DFT results

two-atom system of uncharged Ge and Re in free space, lowest state found, referenced to the free atoms; scalar-relativistic MP2 (remark: not checked against measurements; lacks spin-orbit coupling, which matters here); potential energy of interaction with the atoms 1 Å apart: 178.1 eV; potential energy of interaction with the atoms 1.1 Å apart: 112.0 eV; potential energy of interaction with the atoms 1.2 Å apart: 71.26 eV; potential energy of interaction with the atoms 1.4 Å apart: 28.32 eV; potential energy of interaction with the atoms 1.6 Å apart: 9.328 eV; potential energy of interaction with the atoms 1.8 Å apart: 1.519 eV
two-atom system of uncharged W and Ir in free space, lowest state found, referenced to the free atoms; scalar-relativistic r²SCAN (remark: not checked against measurements; lacks spin-orbit coupling, which matters here); potential energy of interaction with the atoms 1.1 Å apart: 171.3 eV; potential energy of interaction with the atoms 1.2 Å apart: 102.6 eV; potential energy of interaction with the atoms 1.3 Å apart: 60.29 eV; potential energy of interaction with the atoms 1.4 Å apart: 34.03 eV; potential energy of interaction with the atoms 1.5 Å apart: 17.81 eV; potential energy of interaction with the atoms 1.6 Å apart: 7.875 eV
two-atom system of uncharged P and Ta in free space, lowest state found, referenced to the free atoms; scalar-relativistic ωB97M-V (remark: not checked against measurements; lacks spin-orbit coupling, which matters here); potential energy of interaction with the atoms 0.9 Å apart: 192.0 eV; potential energy of interaction with the atoms 1 Å apart: 121.2 eV; potential energy of interaction with the atoms 1.1 Å apart: 76.41 eV; potential energy of interaction with the atoms 1.2 Å apart: 48.49 eV; potential energy of interaction with the atoms 1.3 Å apart: 30.92 eV; potential energy of interaction with the atoms 1.4 Å apart: 19.04 eV
two-atom system of uncharged Si and Pt in free space, lowest state found, referenced to the free atoms; scalar-relativistic PBE0 (remark: not checked against measurements); potential energy of interaction with the atoms 0.6 Å apart: 863.3 eV; potential energy of interaction with the atoms 0.7 Å apart: 510.3 eV; potential energy of interaction with the atoms 0.8 Å apart: 313.0 eV